formula & symmetry & method & real relative permittivity (n² − k²) at 633 nm & imaginary relative permittivity (2nk) at 633 nm \\
\hline
Ru2ZrAl & #225 & r2SCAN meta-GGA & 13 & 20 \\
Zr5AgPb3 & #193 & r2SCAN meta-GGA & 4.6 & 19 \\